Calculations on a P(Si)-Al(Si) pair in zircon-type HfSiO₄ (charge -1, spin 1/2, about C1 symmetry, nucleus: Si with 4 O at 1.62 to 1.63 Å, 5.5 Å from the atom with the most spin) with r2SCAN on HSE06 geometries (remark: this charge is never the stable one; the isotropic part lacks core polarization) yield a ²⁹Si a_iso of -1.80 MHz and a ²⁹Si anisotropic HFCC A_aniso (A∥ = A_iso + 2A_aniso) of -0.22 MHz.